| Formula | Symmetry | Functional | G [GPa] | Young's modulus of elasticity [GPa] |
|---|---|---|---|---|
| Mn2Rh | Cmcm | r2SCAN | 80 | 200 |
| Ag4TeSe5 | I4/m | r2SCAN | 22 | 60 |
| Ti₂TcNi | No. 225 | r2SCAN | 81 | 213 |
| Fe5Sn7 | I4mm | r2SCAN | 40 | 99 |